GGA-PBEsol run on tetragonal Ru2PtAgAl in I4mm, No. 107, in the Ru2PtCuAl lattice finished: N(E) within ~0.2 eV of EF = 0.901 states/eV per atom
GGA-PBE run on orthorhombic Ba2SrTi3O9 in Cmmm, No. 65, under 16 GPa pressure (remark: doubtful) finished: hole conductivity effective mass (directional harmonic mean) = 1.130 mₑ
PET-OMAD-S+D3(BJ) (machine-learned potential) run on NaLiH2 in P4/mmm finished: second-order elastic constant C44 = 26.03 GPa, ν (Hill average) = 0.140, aggregate compressional wave velocity VP = 7.219 km s⁻¹, S-wave velocity of the polycrystalline material = 4.673 km s⁻¹, ΘD (elastic) = 703.4 K
rev-vdW-DF2 run on trigonal Sn4C3Ge in P3m1, No. 156 finished: enthalpy of formation = 0.75 eV/atom